First-principles data

When the reaction Ir(hfac)(CO)2(g) + NH3(g) → Ir(s) + 2 CF3CHO(g) + HCN(g) + 2 CO(g) + 1/2 H2(g) (hfac: hexafluoroacetylacetonate) is calculated with optB88-vdW//rev-vdW-DF2 (remark: this method missed its lab check, putting depositions too far uphill), the ΔE_elec of reaction is 4.10 eV, the ΔG_rxn (200 °C, each gas at 1 bar) is 0.90 eV, the ΔG_rxn (300 °C, each gas at 1 bar) is 0.32 eV and the ΔG_rxn (400 °C, each gas at 1 bar) is -0.26 eV.
When the reaction MoBr4(g) + 3 SiH3CH3(g) → MoSi2(s) + SiBr4(g) + 3 H2(g) + 3 CH4(g) is calculated with RPBE//rev-vdW-DF2 (remark: this method missed its lab check, putting depositions too far uphill), the ΔE_elec of reaction is -3.96 eV, the ΔG_rxn (200 °C, each gas at 1 bar) is -4.99 eV, the ΔG_rxn (300 °C, each gas at 1 bar) is -5.21 eV and the ΔG_rxn (400 °C, each gas at 1 bar) is -5.43 eV.
We ran optB88-vdW//rev-vdW-DF2 on the reaction Cu(acac)2(g) + 3/2 O2(g) → Cu(s) + 2 CH3C(O)CHO(g) + 2 CH2CO(g) + H2O(g) (acac: acetylacetonate) (remark: this method missed its lab check, putting depositions too far uphill) and found that its ΔE_elec of reaction is -1.38 eV, its ΔG_rxn (200 °C, each gas at 1 bar) is -3.91 eV, its ΔG_rxn (300 °C, each gas at 1 bar) is -4.37 eV and its ΔG_rxn (400 °C, each gas at 1 bar) is -4.84 eV.
When the reaction TiF4(g) + 1/2 H2(g) + NH3(g) → TiN(s) + 4 HF(g) is calculated with r2SCAN+rVV10//rev-vdW-DF2 (remark: this method missed its lab check, putting depositions too far uphill), the ΔE_elec of reaction is 2.87 eV, the ΔG_rxn (200 °C, each gas at 1 bar) is 2.00 eV, the ΔG_rxn (300 °C, each gas at 1 bar) is 1.83 eV and the ΔG_rxn (400 °C, each gas at 1 bar) is 1.65 eV.
We ran optB88-vdW//rev-vdW-DF2 on conversion of one Mo(C₆H₆)₂(g) with 24 H₂O(g) to Mo(s), releasing 12 CO₂(g) and 30 H₂(g) (remark: this method missed its lab check, putting depositions too far uphill) and found that its ΔE_elec of reaction is 8.33 eV, its ΔG_rxn (200 °C, each gas at 1 bar) is -5.50 eV, its ΔG_rxn (300 °C, each gas at 1 bar) is -7.30 eV and its ΔG_rxn (400 °C, each gas at 1 bar) is -9.19 eV.
When the reaction Ni(acac)2(g) + 16 O3(g) → Ni(s) + 10 CO2(g) + 7 H2(g) + 16 O2(g) (acac: acetylacetonate) is calculated with r2SCAN+rVV10//rev-vdW-DF2 (remark: this method missed its lab check, putting depositions too far uphill), the ΔE_elec of reaction is -57.79 eV, the ΔG_rxn (200 °C, each gas at 1 bar) is -69.12 eV, the ΔG_rxn (300 °C, each gas at 1 bar) is -71.25 eV and the ΔG_rxn (400 °C, each gas at 1 bar) is -73.37 eV.
When the reaction Ni(tmeda)Cl2(g) → Ni(s) + 5/2 C(s) + N2(g) + 7/2 CH4(g) + 2 HCl(g) (tmeda: tetramethylethylenediamine) is calculated with optB88-vdW//rev-vdW-DF2 (remark: this method missed its lab check, putting depositions too far uphill), the ΔE_elec of reaction is -0.92 eV, the ΔG_rxn (200 °C, each gas at 1 bar) is -5.42 eV, the ΔG_rxn (300 °C, each gas at 1 bar) is -6.22 eV and the ΔG_rxn (400 °C, each gas at 1 bar) is -7.02 eV.
We ran RPBE//rev-vdW-DF2 on the reaction WH2Cp2(g) + 4/17 (CH3)3CNH2(g) → W(s) + 62/17 CH3CCH(g) + 2/17 N2(g) (remark: this method missed its lab check, putting depositions too far uphill) and found that its ΔE_elec of reaction is 4.02 eV, its ΔG_rxn (200 °C, each gas at 1 bar) is 1.44 eV, its ΔG_rxn (300 °C, each gas at 1 bar) is 0.93 eV and its ΔG_rxn (400 °C, each gas at 1 bar) is 0.43 eV.
We ran optB88-vdW//rev-vdW-DF2 on the reaction Ru(Me-amd)2(CO)2(g) + Al(C2H5)3(g) → RuAl(s) + 5 C2H4(g) + 4 HCN(g) + 2 CO(g) + 9/2 H2(g) (Me-amd: N,N'-dimethylacetamidinate) (remark: this method missed its lab check, putting depositions too far uphill) and found that its ΔE_elec of reaction is 11.05 eV, its ΔG_rxn (200 °C, each gas at 1 bar) is 0.40 eV, its ΔG_rxn (300 °C, each gas at 1 bar) is -1.47 eV and its ΔG_rxn (400 °C, each gas at 1 bar) is -3.34 eV.
When the reaction 4 ZrCpCl3(g) + 6 H2(g) + 2 SiH4(g) → ZrSi2(s) + 3 ZrCl4(g) + 10 C2H4(g) is calculated with rev-vdW-DF2 (remark: this method missed its lab check, putting depositions too far uphill), the ΔE_elec of reaction is 3.01 eV, the ΔG_rxn (200 °C, each gas at 1 bar) is 2.34 eV, the ΔG_rxn (300 °C, each gas at 1 bar) is 1.97 eV and the ΔG_rxn (400 °C, each gas at 1 bar) is 1.62 eV.
We ran RPBE//rev-vdW-DF2 on the reaction Ti(N(CH3)2)2Cl2(g) + 6 SiH3Cl(g) → TiSi2(s) + 4 SiH2Cl2(g) + 2 CH3NCH2(g) + 6 H2(g) (remark: this method missed its lab check, putting depositions too far uphill) and found that its ΔE_elec of reaction is 2.43 eV, its ΔG_rxn (200 °C, each gas at 1 bar) is -0.75 eV, its ΔG_rxn (300 °C, each gas at 1 bar) is -1.31 eV and its ΔG_rxn (400 °C, each gas at 1 bar) is -1.88 eV.
When the reaction Sc(Me-amd)3(g) + SiH2Cl2(g) → ScSi(s) + 3 CH3NC(CH3)NCH2(g) + 3/2 H2(g) + 2 HCl(g) (Me-amd: N,N'-dimethylacetamidinate) is calculated with rev-vdW-DF2 (remark: this method missed its lab check, putting depositions too far uphill), the ΔE_elec of reaction is 8.13 eV, the ΔG_rxn (200 °C, each gas at 1 bar) is 4.56 eV, the ΔG_rxn (300 °C, each gas at 1 bar) is 3.93 eV and the ΔG_rxn (400 °C, each gas at 1 bar) is 3.29 eV.